Computed values

Task: estimate the r²SCAN result for Ag2SiS3 in P21/c.
Answer: formation energy -0.47 eV per atom

Q: What does r²SCAN give for Rh2Ge3 in R-3c?
A: The formation energy is -0.28 eV per atom.

Task: estimate the r²SCAN result for Ni3Ir13 in Amm2.
Answer: formation energy 0.07 eV per atom

Q: What does r²SCAN give for Co7Pd in P-6m2?
A: The formation energy is 0.06 eV per atom.